| formula | symmetry | system | method | remark | result |
|---|---|---|---|---|---|
| interstitial H in amorphous InGaZnO4 of low density (4.75 g/cm³) | - | 168-atom sample no. 6 | HSE06 (relaxed in HSE06) + transition-state theory with r2SCAN prefactors | a learned potential made the glass; the activation energy is too high, to judge by measurements | log10 D (cm²/s) at 100 °C, q = +1 -20.2; log10 D (cm²/s) at 200 °C, q = +1 -16.3; log10 D (cm²/s) at 300 °C, q = +1 -13.8 |
| hydroxylated α-cristobalite SiO2(101) (single silanols, 4.9 OH/nm²) | - | band of the bend of OH bonded to Si (the higher in wavenumber of 2 such; one mode per cell) at the reacting site after the step Zn-O-H* + Hf(NMe2)4 → Zn-O-Hf(NMe2)3* + HNMe2 (earlier: ZnMe2 binds at O-H and loses Me as CH4, then H2O replaces the grafted group's Me with OH, releasing CH4), simulation cell of 1.6 nm² | GGA-PBEsol | not checked against measurements; the product may have lower forms; rough, from few k-points | IR intensity per cell summed over both in-plane directions 38 km/mol |
| individual Bi adatom at the Ag(111) B-step with triangular microfacets | - | - | transition-state theory on PBEsol with r2SCAN+rVV10's prefactor | the same calculation in r2SCAN+rVV10 missed its lab check on barriers | single-path hop rate of a step-attached adatom along the step foot at 25 °C 240000 s⁻¹; single-path hop rate of a step-attached adatom along the step foot at 100 °C 5.2e+06 s⁻¹; single-path hop rate of a step-attached adatom along the step foot at 250 °C 1.8e+08 s⁻¹; single-path hop rate of a step-attached adatom along the step foot at 400 °C 1.2e+09 s⁻¹ |
| zincblende AsGa | F-43m | zinc–vacancy defect pair (Zn_Ga–Vac_As), charge +1, spin 1/2, about Cs symmetry, nucleus: Zn with 3 As at 2.39 Å, part of the defect, 4.26 Å from the atom with the most spin | DD-PBE0 on HSE06 geometries | this charge is never the stable one; the isotropic part lacks core polarization | isotropic hyperfine coupling constant of ⁶⁷Zn 1.49 MHz; ⁶⁷Zn dipolar hyperfine coupling T (A∥ = a_iso + 2T) 1.09 MHz |
| ZnO with 4.17% cation-site Ga doping compensated by 2.08% cation-site vacancies in the layered-hexagonal (h-BN-type) phase, layers held planar | - | no applied stress, one SQS realization with cell contents Zn45Ga2O48 | HSE06 on r2SCAN+rVV10 geometries | this method missed its lab check | computed band-gap energy (counting any defect levels) 2.63 eV |
| HfSi grown by three-step thermal ALD on Si-terminated HfSi(210) (indexed with b < c < a) from HfCl4, Si2Cl6 and H2 in that order | - | doses: 10 Pa for 2 s then 100 Pa for 10 s then 100 Pa for 10 s, with 5 s purges | a mean-field microkinetic model on RPBE//rev-vdW-DF2 (worse than guessing on published processes) | this model missed its lab check; some by-products' volatility is assumed; saturation is unsure, as dense layers rebuild the surface; no growth of HfSi; that may be false, as this functional puts deposition too far uphill | net Hf growth per cycle at 100 °C 0.00 atoms/nm²; net Si growth per cycle at 100 °C 0.00 atoms/nm²; net Hf growth per cycle at 200 °C 0.00 atoms/nm²; net Si growth per cycle at 200 °C 0.00 atoms/nm²; net Hf growth per cycle at 300 °C 0.00 atoms/nm²; net Si growth per cycle at 300 °C 0.00 atoms/nm² |
| bare Ge(100), with buckled dimers (p(2×2)) | - | N atom (in C6H18HfN3; bonded to 2 C and Hf, and to Ge of the surface) of the adsorbed product of the step Hf(NMe2)3* → Hf(NMe2)2* + NMe2* (earlier: Hf(NMe2)4 dissociates at its bond to NMe2), coverage 0.78 per nm² | PBEsol ΔSCF on r2SCAN+rVV10 geometries | not checked against measurements; the product may have lower forms | N 1s binding energy minus that of N bonded to 2 C and one Hf in Hf(NMe2)4 gas 1.17 eV |
| wurtzite AlN | P6_3mc | boron–vacancy defect pair (B_Al–Vac_N), total magnetic moment 1 μB for q = -2 and 0 μB for q = -3, metastable configuration at q = -2 | HISS | it has rearranged away from the named sites; one charge is never the lowest (negative U); the same atoms are lower as another defect; such values missed their lab check | lattice relaxation energy in charge state -2, starting from the relaxed structure of charge state -3 0.99 eV; Huang–Rhys S of the final charge state -2 after a vertical transition at the geometry of charge state -3 20; effective phonon frequency ħΩ for charge state -2 in the -2/-3 configuration coordinate diagram 44 meV; lattice relaxation energy in charge state -3, starting from the relaxed structure of charge state -2 0.99 eV; Huang–Rhys S of the final charge state -3 after a vertical transition at the geometry of charge state -2 19; effective phonon frequency ħΩ for charge state -3 in the -2/-3 configuration coordinate diagram 47 meV |